Within DFT (PBEsol), ScAuIn (P-62m) is found to have a c33 of 122.8 GPa, a c44 of 68.08 GPa, an isotropic Poisson ratio (VRH) of 0.280, a longitudinal sound speed in the polycrystalline material of 4.248 km/s, a polycrystalline transverse sound velocity of 2.350 km/s and a θD from the mean sound velocity of 287.6 K.
Within DFT (PBEsol), ordered SrTe0.75S0.25 (Pm-3m, cubic) (+2% strain along the [001] axis, no transverse cell relaxation) is found to have a lowest Γ-point phonon frequency excluding acoustic modes (imaginary reported as negative) of -40.52 cm-1, a mean high-frequency relative permittivity of 5.869 and a directionally averaged long-wavelength refractive index of 2.423.
famatinite Cu3SbS4 (I-42m) was studied in mBEEF, where its near-Fermi-level density of states (DOS, window half-width ≈ 0.2 eV) equals 0.154 states/eV per atom.
Within hybrid DFT (HSE06), magnesium germanium phosphide (I-42d, tetragonal) is found to have a calculated energy gap of 2.13 eV. Experiment gives MgGeP2 (sphalerite, F-43m) a band gap of 2.0 eV.
Within LAK, RhPd (I4_1/amd, tetragonal) (uniaxially strained by +3% along [001]) is found to have a near-Fermi-level density of states (DOS, window half-width ≈ 0.2 eV) of 1.660 states/eV per atom and a ⟨vF⟩ of 3.073 10⁵ m/s.
Zr2HfS2Se4 (P3m1, trigonal) (+1.5% equibiaxial strain in (0001)) was studied in rVV10, where its strain energy equals 4.524 meV/atom and its ⟨σ∥⟩ (tension positive) equals 1.928 GPa.
SrPb2Te3 (P-3m1) (on the lattice of SrSn2Te3) was studied in HSE12, where its calculated direct band gap equals 1.825 eV, its harmonic mean of the directional hole effective masses equals 0.227 mₑ, its Voigt–Reuss–Hill shear modulus equals 26.10 GPa, its modulus of elasticity (Hill average) equals 66.26 GPa, its c11 equals 80.58 GPa and its c12 equals 23.64 GPa.
InBiS (C2/m, monoclinic) was studied in DFT (LDA) (remark: doubtful: it includes the strain energy of another functional's geometry), where its formation energy from the elements equals -0.34 eV atom⁻¹.